gas-phase reaction Co(C2Me2)(CO)2(NO) → Co(C2Me2)(CO)(NO) + CO, C2Me2: 2-butyne | a collision-limit estimate on ωB97M-V//PBE0-D3(BJ) (remark: not checked against measurements; the functionals disagree widely; spin-contaminated) | log10 of the upper-bound first-order rate constant (s⁻¹) in the high-pressure limit at 200 °C: 12.2 | log10 of the upper-bound first-order rate constant (s⁻¹) in the high-pressure limit at 300 °C: 13.0
the intermediate in the aqueous cleavage of the Si-O bond of SiH(SiH3)2-OH (a cluster model of silicon) by HF2⁻, 3 further explicit waters, etchant at 1 mol/L, associative path; at this point: adduct | B3LYP-D4/C-PCM | Si–O distance to the leaving group: 1.887 Å | interatomic distance between Si and F in the new bond: 1.806 Å | new bond–leaving group bond angle: 176 degrees